crystal, space group, functional, remark, result
AlOF, Pmmn, r²SCAN, -, shear modulus 54 GPa; Young's modulus 128 GPa
Sc₂Si₂O₇(110) (C2/m) with a Lu₂Si₂O₇(110) (C2/m) overlayer, -, r²SCAN+rVV10, -, work of separation 2.55 J/m²; shortest distance across 2.10 Å; interface dipole -0.160 eV
K₂HgO₂(001) (I4/mmm) with a ZnAl₂Se₄(100) (I4̄) overlayer, -, r²SCAN+rVV10, -, work of separation 0.174 J/m²; shortest distance across 3.02 Å; interface dipole 0.950 eV
Fm-3m Fe3Si(100) on Fm-3m SrO(100), -, r²SCAN+rVV10, -, shortest distance across 1.87 Å; interface dipole 2.30 eV
AlInP₂(112) (P4̄m2) [zincblende (110)]/SnSe₂(0001) (P3̄m1) stack, -, r²SCAN+rVV10 with HSE06 band edges, -, valence offset (film less substrate) 0.0633 eV; conduction offset (film less substrate) 0.982 eV
Y₂O₃(110) (Ia3̄) with an In(101) (I4/mmm) overlayer, -, r²SCAN+rVV10, this method failed a lab check: work of separation, work of separation 0.864 J/m²
Pnma SrNbO3(010) on I4/mmm ZrAl3(001), -, r²SCAN+rVV10, -, work of separation 2.62 J/m²; shortest distance across 2.03 Å; contact potential -2.34 eV
Ca₃Ti₂O₇(100) (Cmc2₁) with a Ca₂Ta₂O₇(100) (Fd3̄m) overlayer, -, r²SCAN+rVV10, -, work of separation 1.15 J/m²; shortest distance across 1.90 Å; interface dipole 1.98 eV
Ag(100) (Fm3̄m)/YSF(101̄0) (P6₃/mmc) interface, -, r²SCAN+rVV10 with HSE06 band edges, this method failed a lab check: a barrier's change between two metals on one substrate, electron barrier 0.556 eV; hole barrier 2.98 eV
BaHfN₂(001) (P4/nmm) with a CoPt(001) (P4/mmm) overlayer, -, r²SCAN+rVV10, -, shortest distance across 3.16 Å; interface dipole 2.99 eV
"Zn₀.₀₆₂₅Cd₀.₉₃₇₅Se/Hg₀.₄₃₇₅Cd₀.₅Mg₀.₀₆₂₅Se, strained to Zn₀.₁₂₅Cd₀.₈₇₅Se (001)", -, HSE06 + spin-orbit coupling, -, electron barrier from the first layer into the second -0.486 eV; hole barrier from the first layer into the second -0.221 eV; calculated first layer's gap 1.41 eV; calculated second layer's gap 0.701 eV
"Fm-3m LaSe(100) on Cmce LaOS(201), fit 3", -, r²SCAN+rVV10 with HSE06 band edges, this method failed a lab check: a barrier's change between two metals on one substrate, electron barrier 0.426 eV; hole barrier 2.09 eV